Computed values

r²SCAN gives Y4MgZn5 (P4/mmm) a volume of 22 Å³/atom.

r²SCAN gives CrPdAl2 (P4/mmm) a volume of 14 Å³/atom.